{"compound": "CoZn5Hf6N2", "space_group": "Ima2, no. 46", "system": "pair arrangement: intermediate", "method": "r2SCAN", "remark": "doubtful: the average over energy may be far from the value at the Fermi level itself, and can even change the other way", "N(E) within ~0.4 eV of E_F [states/eV per atom]": 0.528}
{"compound": "Al4NiY2Si2", "space_group": "C2/m, no. 12", "method": "r2SCAN", "N(E) within ~0.4 eV of E_F [states/eV per atom]": 0.307}